Calculated properties

With Boltzmann equation in r²SCAN+U, we obtain for the strontium tungsten oxide SrW2O6 (space group Pbcn) (temperature: 300) a mean relative phonon linewidth at 300 K (r2SCAN+U) of 1.6 % and an off-diagonal share of the phonon thermal conductivity at 300 K in an r2SCAN+U BTE calculation of 7.66 %.
Calculations on Rb2Nb3W3O14F4 (space group Pmm2) with r²SCAN, from the optical spectrum yield a Drude plasma frequency of 2.55 eV.
With r²SCAN+rVV10, we obtain for InGeTe2 (space group P2_1/c) a total magnetic moment per atom of 0.00 μ_B/atom.
With r²SCAN+rVV10, we obtain for Be4Si3S10 (space group C222) a shear modulus of 47 GPa and an elastic modulus (E) of 113 GPa.
Calculations on CaGe2O5 (space group P-1) with hybrid DFT (HSE06) yield a calculated lowest direct bandgap of 4.74 eV.
Calculations on Cd2In6Sn2AsP9 (space group P2) with r²SCAN+rVV10 yield a formation energy from the elements of -0.27 eV/atom.
With DFT (r2SCAN), we obtain for a (001) slab of Rb2BaHf4Ge3O16 (space group Cm) a surface energy per unit area of 0.76 J m-2.
Calculations on Bi3TeO7 (space group C222_1) with DFT (r2SCAN) yield a formation energy from the elements of -1.15 eV/atom.
With r²SCAN+rVV10, we obtain for a (10-17) slab of Na4Pb2Sb2IBr (space group R3m) (remark: may be polar) a surface energy per unit area of 0.42 J m-2.
With DFT (r2SCAN), we obtain for the scandium palladium silicide Sc2PdSi3 (space group Pmmn) a volume of 17.0 A^3/atom.
With DFT (r2SCAN), we obtain for Sr4BeSi3B2O14 (space group P-42_1m) (without spin polarization) a formation energy from the elements of -3.11 eV/atom.
With DFT (r2SCAN), we obtain for SrNd2B15H2 (space group P4/mmm) (remark: 4f moments left out) a total magnetic moment per atom of 0.00 μ_B/atom.
With DFT (PBEsol), we obtain for the scandium cobalt boride ScCoB4 (space group Pbam) an electron-phonon resistivity at 300 K of 34.3 μΩ cm.
With DFT (r2SCAN), we obtain for KLi2Ba4Ru2H15 (space group P-3m1) a total magnetic moment per atom of 0.00 μ_B/atom.
With r²SCAN with independent particles and HSE06's gap, we obtain for Mg2AsI6Br (space group P-1) a V-number of 13.2, a polarization-dependent absorption edge shift of 0.12 eV, an independent-particle electronic dielectric constant of 3.74, a theoretical maximum solar cell efficiency for a film 500 nm thick of 1.9 % and an abs. coeff. (589 nm) of 0.00 per μm.
Calculations on BPH4 (space group P3_1) with r²SCAN+rVV10 yield a ρ of 1.11 g/cc, an energy above the convex hull of competing phases of 14 meV per atom and a cohesive energy (E_coh) of 3.36 eV/atom.
Calculations on the silver vanadium selenide Ag3VSe4 (space group P-43m) with r²SCAN+rVV10 yield a calculated E_gap of 0.78 eV.
Calculations on the lead selenide Pb2Se11 (space group P2_12_12) with r²SCAN+rVV10 yield a total magnetic moment per atom of 0.00 μ_B/atom.
With DFT (r2SCAN), we obtain for the (100) surface of Pt2AlSi3 (space group P-4m2) a surface energy per unit area of 1.33 J m-2.
With DFT (r2SCAN), we obtain for ZnSiO3 (space group R3c) a hydrostatic charge constant (d_h) of 9.2 pC/N, a lowest principal piezoelectric d coefficient (E ∥ polar axis) of -1.8 pC/N, a largest shear component of the piezoelectric tensor d_ij of 11.3 pC/N and a maximum thickness-shear mode (TSM) coupling k² of 6.8 %.
With DFT (PBEsol), we obtain for the copper germanide Cu7Ge2 (space group P-62m) a formation energy from the elements of 0.04 eV/atom.
With a learned potential, harmonic, on a structure that the potential relaxed and DFT didn't, we obtain for AgHgZnInSeS3 (space group P1) a MLIP-predicted lowest ω_opt(Γ) (< 0 if imaginary) of 32 cm-1, a highest zone-centre mode wavenumber from an ML force field neglecting LO/TO splitting of 333 cm-1, a lowest cell-doubling zone-boundary phonon frequency (MLIP, imaginary modes shown as negative) of 27 cm-1, a largest imaginary phonon frequency from a machine-learning potential (given as negative, 0 if none) of 0 cm-1, a maximum phonon frequency (machine-learning potential) of 351 cm-1 and a ⟨ω_ph⟩ (ML potential) of 171 cm-1.
Calculations on Mg2Fe3GeSi2N8 (space group P1) with DFT (r2SCAN) yield a bulk modulus K of 181 GPa.
Calculations on Y3N2F2 (space group R-3m) with r²SCAN+D4 yield a volume of 14.1 A^3/atom.